Computed values

Crystal	Space group	Case	Method	Result
hexagonal Co₃Nb₂Ru	#194	-	DFT (PBEsol)	lowest optical phonon at the zone centre (negative if imaginary) 61.41 cm⁻¹
CaZnO2	Pnma	Bi substituting for Ca, 1 in 8	DFT (r2SCAN)	lattice constant a 5.632 Å; lattice constant b 3.220 Å; lattice constant c 10.81 Å; mean distance from the doped site to its 7 nearest neighbours 2.481 Å; change in volume per atom 3.076 %